DFT results

optB88-vdW//rev-vdW-DF2 run on the reaction CH2CCHC* → CHCCHC* + H* on Ru(0001) (remark: not checked against measurements) finished: ΔE_rxn (species adsorbed separately) = -0.16 eV
optB88-vdW//r2SCAN+rVV10 run on pristine Mo(110), reaction MoO2(acac)2 → C10H13MoO6* + H* (by C-H scission; MoO2(acac)2 = bis(acetylacetonato)dioxomolybdenum) at a full inhibitor layer of bis(dimethylamino)dimethylsilane (bound by SiMe2(NMe2)2 → SiC6H17N2* + ½ H2; 2.0 per nm²), surface cell area 1.54 nm² (remark: not checked against measurements; a product has no bond to the surface, and might desorb; the inhibitors move aside, over an unknown barrier) finished: reaction energy before product desorption, relative to the separated reactants = -1.26 eV
r2SCAN+rVV10 run on amorphous SiO2 with 4.1 OH per nm², reaction O-H* + Mo(NMe2)4 → O-Mo(NMe2)3* + HNMe2 (Mo(NMe2)4 = tetrakis(dimethylamido)molybdenum) at a full inhibitor layer of (dimethylamino)trimethylsilane (bound by SiMe3(NMe2) + H* → SiC3H9* + C2H7N; 2.8 per nm²), less one molecule per cell,, 1.45 nm² cell (remark: not checked against measurements; its electronic state is in doubt; one patch of a glass that a learned potential made; the slab has a lower form) finished: reaction energy before product desorption, relative to the separated reactants = -1.00 eV
rev-vdW-DF2//r2SCAN+rVV10 run on Rh(111) with 1.0 Br/nm² on the terrace, etch step *Rh + *Br → RhBr(g) (the Rh is an adatom, and takes Br from the terrace), 0.99 nm² supercell (remark: not checked against measurements; its electronic state is in doubt; r2SCAN+rVV10's magnetism here may be an artefact; the open-shell product is less sure) finished: overall reaction energy to the desorbed products = 4.45 eV, E_des(product) = 4.48 eV